{"compound": "YScIn2N4", "space_group": "P4/mmm, #123", "system": "Y_Sc⁰, 32 atoms/cell", "method": "TPSS", "electronic density of states near the Fermi level (within about 0.4 eV) [states/eV per atom]": 0.014}
{"compound": "stage-1 LiC6", "method": "r2SCAN+D4", "electronic density of states near the Fermi level (within about 0.4 eV) [states/eV per atom]": 0.156}
{"compound": "MoSiC2", "space_group": "P6_3mc, #186", "system": "H_i⁰, 32 atoms/cell", "method": "GGA-PBE", "remark": "doubtful: the average over energy may be far from the value at the Fermi level itself, and can even change the other way", "electronic density of states near the Fermi level (within about 0.4 eV) [states/eV per atom]": 0.463}
{"compound": "Pd4Te7Se", "space_group": "R3", "method": "GGA-PBEsol", "electronic density of states near the Fermi level (within about 0.4 eV) [states/eV per atom]": 0.524, "mixing enthalpy with respect to Pa-3 PdSe2 and Pa-3 PdTe2 [meV atom⁻¹]": 6.236}
{"compound": "NbWTe4", "space_group": "P-6m2, #187", "system": "Cu_i⁰, 24 atoms/cell", "method": "rev-vdW-DF2", "remark": "doubtful", "electronic density of states near the Fermi level (within about 0.4 eV) [states/eV per atom]": 0.372}
{"compound": "4H-silver", "method": "GGA-PBEsol", "remark": "doubtful", "electronic density of states near the Fermi level (within about 0.4 eV) [states/eV per atom]": 0.274}
{"compound": "Hf2Ti5N7", "space_group": "C2/m, #12", "system": "C_N (site 4 of 4), dopant: C, 7.14%", "method": "GGA-PBEsol", "electronic density of states near the Fermi level (within about 0.4 eV) [states/eV per atom]": 0.370}
{"compound": "Ag2Li4BiSb", "space_group": "P4/nmm, #129", "system": "Bi_Sb⁰, 32 atoms/cell", "method": "GGA-PBEsol", "electronic density of states near the Fermi level (within about 0.4 eV) [states/eV per atom]": 0.174}
{"compound": "PtSeTe", "space_group": "P3m1", "system": "Sb substituting for Pt, 1 in 9", "method": "RPBE", "remark": "doubtful", "electronic density of states near the Fermi level (within about 0.4 eV) [states/eV per atom]": 0.347}
{"compound": "ordered Hf0.25Zr0.75C", "space_group": "Pm-3m, #221", "system": "v_C⁰ (next to 2 Hf and 4 Zr), 32 atoms/cell", "method": "GGA-PBEsol", "electronic density of states near the Fermi level (within about 0.4 eV) [states/eV per atom]": 0.215}
{"compound": "Ti2WMoSi4", "space_group": "Pmm2", "system": "Sb substituting for Si (next to 2 Mo, 6 Si, 3 Ti and 1 W), 6.25% Sb", "method": "r²SCAN", "electronic density of states near the Fermi level (within about 0.4 eV) [states/eV per atom]": 0.455}
{"compound": "Ti3Hf2C2N3", "space_group": "I4/mmm", "method": "DFT-LDA", "electronic density of states near the Fermi level (within about 0.4 eV) [states/eV per atom]": 0.351}
{"compound": "TaSnS2", "space_group": "P6_3/mmc, #194", "system": "I_S, substitution level 1/16", "method": "r2SCAN+SOC", "remark": "doubtful", "electronic density of states near the Fermi level (within about 0.4 eV) [states/eV per atom]": 0.240}
{"compound": "Au2AgSn3", "space_group": "P-6m2, #187", "method": "r²SCAN", "electronic density of states near the Fermi level (within about 0.4 eV) [states/eV per atom]": 0.329}
{"compound": "B2 ZrRu", "space_group": "Pm-3m", "system": "neutral Ru-on-Zr antisite, 32-atom cell", "method": "optB86b-vdW", "electronic density of states near the Fermi level (within about 0.4 eV) [states/eV per atom]": 0.516}
{"compound": "tetragonal rubidium silver fluoride (RbAgF3)", "space_group": "I4/mcm", "system": "substitutional K impurity at the Rb site, 1 out of 6", "method": "GGA-PBEsol", "electronic density of states near the Fermi level (within about 0.4 eV) [states/eV per atom]": 0.270}